Task: estimate the DFT (PBEsol) result for Hf3Rh (space group Pm-3n).
Answer: formation energy -0.32 eV atom⁻¹

Q: What does DFT-LDA give for HfCr3C2N2 (space group R-3m) (remark: not the ground state)?
A: The magnetic moment per atom is 0.31 μB/atom.

Q: What does DFT (PBEsol) give for Mn4Co3Fe (space group P4/mmm)?
A: The elastic tensor component C44 is 155.1 GPa, the isotropic Poisson ratio (VRH) is 0.293, the polycrystalline P-wave velocity is 6.626 km/s, the transverse sound velocity vt of the polycrystalline aggregate is 3.586 km/s and the elastic Debye temperature θD is 536.0 K.

Q: What does OFR2 give for CsTmO₂ (space group R3̄m, #166)?
A: The magnetic moment per atom is 0.50 μB/atom.

Task: estimate the SCAN+rVV10 result for WFe₂Ni₅ (space group I4/mmm, #139).
Answer: N(E) within ~0.2 eV of EF 0.631 states/eV per atom, electron spin polarization in an energy window around EF -50.73 % and maximum site-projected spin moment 2.640 Bohr magnetons

Task: estimate the optPBE-vdW result for Cd₂InSbO₆ (space group R3, #146).
Answer: elastic Debye temperature θD 410.9 K

Q: What does hybrid DFT (HSE06) give for AlNF (space group C2/m, #12) (using the InNF cell parameters)?
A: The effective mass of electrons is 0.62 m0.

Task: estimate the r2SCAN+rVV10 result for Nb₄S₆TeSe (space group Pm, #6).
Answer: N(E) within ~0.4 eV of EF 0.644 states/eV per atom

Task: estimate the SevenNet-0 (machine-learned potential) result for Zn₂Ni₁₂CuAg (space group Cmmm, #65).
Answer: frequency of the lowest Γ-point optical mode (negative values denote imaginary frequencies) 84.84 cm-1

Task: estimate the DFT (PBEsol) result for LiTiRhSn (space group F-43m).
Answer: isotropic Poisson ratio (VRH) 0.294, polycrystalline P-wave velocity 5.511 km/s, transverse sound velocity vt of the polycrystalline aggregate 2.976 km/s and elastic Debye temperature θD 400.6 K

Q: What does DFT (PBEsol) give for Si3Ge5 (space group R3m)?
A: The hole conductivity effective mass (directional harmonic mean) is 0.097 m0.

Task: estimate the DFT (PBEsol) result for SrCo₂NiF₈ (space group P2/m, #10) (remark: not the ground state; without LO-TO splitting).
Answer: highest optical phonon frequency at Γ 484 cm-1

Q: What does SevenNet-l3i5 (machine-learned potential) give for Mo₂NbGe₂ (space group P4/mbm, #127)?
A: The formation energy is -0.17 eV atom⁻¹.

Task: estimate the TASK result for PbGeTeO₆ (space group P312, #149).
Answer: effective mass of electrons 0.48 m0

Q: What does DFT (PBEsol) give for Fe₅Si (space group P3̄m1, #164) (+0.5% equibiaxial strain in (0001))?
A: The average volume per atom is 10.8 Å³/atom.

Task: estimate the DFT-LDA result for Pt₁₀InPb (space group Pmmm, #47).
Answer: N(E) within ~0.4 eV of EF 0.875 states/eV per atom